DFT results

* Hf3VFe4 (space group P4/mmm): PBEsol+SOC magnetic moment 0.12 μB/atom
* BaRuO4 (space group I41/amd), on the lattice of CaRuO4: LDA magnetic moment 0.00 μB/atom
* B2 MnPd (space group Pm-3m), -2.4% biaxial strain in the (001) plane: r²SCAN (remark: not the ground state) magnetic moment 2.31 μB/atom
* Al6 Ca1 Eu2 Ge6 (space group P-31m), -4.5% biaxial strain in the (0001) plane: optPBE-vdW magnetic moment 0.93 μB/atom
* Mn1 Pd8 (space group I4/mmm), spins alternating (001) planes: PBEsol magnetic moment 0.00 μB/atom
* Fe1 Ni2 V1 (space group P4/mmm), -0.5% biaxial strain in the (001) plane: PBEsol (remark: doubtful) magnetic moment 0.22 μB/atom
* Co1 Ir1 Ti2 (space group R-3m): PBEsol magnetic moment 0.00 μB/atom
* γ′-Ni3Al, -0.8% uniaxial strain along [111]: HSE06 magnetic moment 0.30 μB/atom [measured: unstrained Ni3Al (L12, Pm-3m): saturation moment per atom = 0.0575 μB]
* Au1 Li1 Mn1 (space group I4mm), on the lattice of MnAuAg: PBEsol magnetic moment 1.37 μB/atom
* Ba1 O6 Pt1 Ru1 (space group P-31c): TM magnetic moment 0.22 μB/atom
* Cr3 In4 Mn4 Mo4 W1 (space group P-43m): PBEsol magnetic moment 0.50 μB/atom
* Mn1 Ni2 V1 (space group I4/mmm): r²SCAN+rVV10 (remark: doubtful) magnetic moment 0.61 μB/atom
* Cu3 Mn3 Se8 (space group R-3m), spins parallel: HSE06 magnetic moment 0.58 μB/atom
* HfZrV2Se8 (space group P2/m): r²SCAN+D3(BJ) (remark: doubtful: the cells may be in different spin or electronic states, so their differences needn't come from the stated change) magnetic moment 0.18 μB/atom
* Cr1 Hf1 Na1 Te4 (space group Cm), spins alternating (010) planes: r²SCAN+rVV10 magnetic moment 0.00 μB/atom
* HfTi2Cr2N5 (space group R3m), +0.8% biaxial strain in the (0001) plane: r²SCAN+rVV10 magnetic moment 0.53 μB/atom